Computed values

crystal & symmetry & case & theory & remark & result \\
\hline
CdI2-type cobalt bromide & - & (10$\bar{1}$0) slab, Br-terminated, with Co beneath & r²SCAN+U+rVV10 & - & occupied surface-state energy relative to the VBM 0.31 eV; mean in-plane tensile surface stress 0.6 N/m \\
SrSnSi3O9 & P-6c2 & (0001) surface, ending in half a plane of SrSn over 3 O & r²SCAN & - & occupied surface-state energy relative to the VBM 0.67 eV; mean in-plane tensile surface stress 0.3 N/m \\
NaCaAsO$_4$ & No. 62 & (110) slab, terminated by 2 O, with AsO beneath & r²SCAN & - & occupied surface-state energy relative to the VBM 1.60 eV; surface LUMO depth below the bulk conduction band minimum 0.18 eV; mean in-plane tensile surface stress -0.6 N/m \\
BaAl$_4$O$_7$ & No. 31 & (100) slab, terminated by a half-occupied layer of BaO, with Al beneath & r²SCAN & - & occupied surface-state energy relative to the VBM 1.28 eV; surface LUMO depth below the bulk conduction band minimum 0.53 eV; mean in-plane tensile surface stress -1.0 N/m \\
Sr$_2$NiTeO$_6$ & No. 225 & (110) slab, terminated by 2 O, with Sr$_2$NiTeO$_2$ beneath & r²SCAN+U & - & occupied surface-state energy relative to the VBM 0.44 eV; mean in-plane tensile surface stress -0.3 N/m \\
CsGdS$_2$ & No. 166 & (10$\bar{1}$1) slab, terminated by a half-occupied layer of Cs, with S beneath & r²SCAN+rVV10 & - & occupied surface-state energy relative to the VBM 0.17 eV; mean in-plane tensile surface stress 0.4 N/m \\
Sm(NH$_2$SO$_3$)$_3$·H$_2$O & No. 2 & (100) slab, terminated by a half-occupied layer of O, with O beneath & r²SCAN+rVV10 & 4f levels left out & occupied surface-state energy relative to the VBM 0.26 eV; mean in-plane tensile surface stress 0.6 N/m \\
Mg$_3$CdO$_4$ & No. 31 & (110) slab, CdO-terminated, with MgO beneath & r²SCAN & - & occupied surface-state energy relative to the VBM 0.35 eV; mean in-plane tensile surface stress -0.5 N/m \\
CoSO$_4$ (cobalt(II) sulfate) & No. 62 & (110) slab, O-terminated, with O beneath & r²SCAN+U & - & occupied surface-state energy relative to the VBM 0.38 eV; surface LUMO depth below the bulk conduction band minimum 0.49 eV; mean in-plane tensile surface stress 0.9 N/m \\
orthorhombic-I zirconium dioxide & No. 61 & (112) slab, O-terminated, with 2 O beneath & r²SCAN & - & occupied surface-state energy relative to the VBM 0.16 eV; mean in-plane tensile surface stress 3.4 N/m \\
BaZnO$_2$ (barium zincate) & No. 63 & (100) slab, BaZnO$_2$-terminated, with BaZnO$_2$ beneath & r²SCAN & - & occupied surface-state energy relative to the VBM 0.13 eV; surface LUMO depth below the bulk conduction band minimum 0.31 eV; mean in-plane tensile surface stress -0.2 N/m \\
Lu$_2$Cu$_2$O$_5$ & No. 33 & (110) slab, CuO-terminated, with a half-occupied layer of Lu, O and Lu beneath & r²SCAN & - & occupied surface-state energy relative to the VBM 0.58 eV; surface LUMO depth below the bulk conduction band minimum 0.52 eV; mean in-plane tensile surface stress 0.0 N/m \\